Simulation summary

crystal  space group  case  theory  remark  E_f [eV]
MgCaGe  P4/nmm  neutral native Ge interstitial (Ge_i), pure-element reservoirs, 48-atom supercell  DFT-PBEsol  -  1.27
AlIn7  Fm-3m  neutral vacancy on the In sublattice (V_In) (next to 2 Al and 10 In), 32-atom simulation cell, Al-rich chemical potentials  WC  doubtful: it includes the strain energy of another functional's geometry  0.27
WTaSi4  C2/m  neutral vacancy on the Ta sublattice (V_Ta), pure-element reservoirs, 36-atom supercell  PET-OMat-S (machine-learned potential)  -  4.36
GaIn7Se6S2  Pm  neutral vacancy on the In sublattice (V_In) (site 4 of 7), pure-element reservoirs, 32-atom supercell  DFT (LDA)  doubtful: it includes the strain energy of another functional's geometry  2.52